DFT results

- tetragonal HfCoNiSi2 (I-4m2, tetragonal): GAM E_f -0.9 eV/atom
- triclinic Cu4Zn2Si2Se5S3 (P1, triclinic): AM05 (remark: doubtful: it includes the strain energy of another functional's geometry) E_f -0.4 eV/atom
- orthorhombic Tl2PdCl3Br (Amm2, orthorhombic): rVV10 E_f -0.9 eV/atom
- monoclinic TaCrIr10 (C2/m, monoclinic): SevenNet-0 (machine-learned potential) E_f -0.3 eV/atom
- orthorhombic Co2TaAl3 (Cmmm, orthorhombic): HSE06 E_f 0.0 eV/atom
- Hf5TiIn2 (C222): HSE06 E_f -0.1 eV/atom
- rhombohedral Be3CdZn3S7 (R3m, rhombohedral): PBEsol E_f -0.8 eV/atom
- trigonal Cs3Nb2BiO9 (P-3m1, trigonal): optB88-vdW E_f -2.3 eV/atom
- tetragonal SrAgAuGe2 (I-4m2, tetragonal): PBEsol E_f -0.5 eV/atom
- InGa2AlN2P2 (Pm): HSE06 E_f -0.3 eV/atom
- tetragonal BaLu2Ag3 (P4/mmm, tetragonal): vdW-DF2 E_f -0.3 eV/atom
- monoclinic W5Ru3 (Pm, monoclinic): SG4 (remark: doubtful: it includes the strain energy of another functional's geometry) E_f 0.2 eV/atom
- CoMnO3 (R3): PBEsol E_f -1.4 eV/atom
- Ca4PAsBr2 (P2/m): LDA (remark: doubtful: it includes the strain energy of another functional's geometry) E_f -1.7 eV/atom
- cubic Li4MgZn3As4 (P-43m, cubic): r2SCAN E_f -0.7 eV/atom
- rhombohedral BaLa2HfO6 (R3, rhombohedral): SevenNet-0 (machine-learned potential) E_f -3.3 eV/atom
- monoclinic Ta2CrMn2Fe (C2/m, monoclinic): PET-OMat-S (machine-learned potential) E_f -0.2 eV/atom
- tetragonal CsAgCl2: optPBE-vdW E_f -1.4 eV/atom
- orthorhombic Ag2PbSeTe2 (Cmc2_1, orthorhombic): LDA (remark: doubtful: it includes the strain energy of another functional's geometry) E_f 0.0 eV/atom
- orthorhombic Ba2CdBiAs (Cmc2_1, orthorhombic): WC E_f -0.9 eV/atom
- Zr3V3C2N4 (P3m1): MACE-MPA-0 (machine-learned potential) E_f -1.1 eV/atom
- cubic LaAu4In (F-43m, cubic): MACE-MPA-0 (machine-learned potential) E_f -0.5 eV/atom
- orthorhombic RbKBr2F2 (Cmcm, orthorhombic): SevenNet-0 (machine-learned potential) E_f -1.9 eV/atom
- orthorhombic copper germanium selenide: rev-vdW-DF2 E_f -0.2 eV/atom [expt.: formation enthalpy = -174.5 kJ/mol, or -0.3014 eV/atom (298 K, EMF)]